Computed values

formula	system	functional	remark	shortest Mo–Mo bond [angstrom]	longest Mo–Mo bond [angstrom]	min. Mo-C bond length (C in adsorbate) [angstrom]	longest Mo–C(ads) bond length [angstrom]	Mo–Mg(ads) bond length [angstrom]
bare Mo(110)	surface Mo atom (bonded to 10 Mo, and to 2 C and Mg of the adsorbate; 0.2 Å above the adsorbate-free surface's top heavy atom; one of 2 alike) beside intact adsorbed MgCp2, coverage 0.89 per nm²	r2SCAN+rVV10	partly dissociated, with a bond stretched by over 18%	2.72	3.20	2.39	2.48	3.00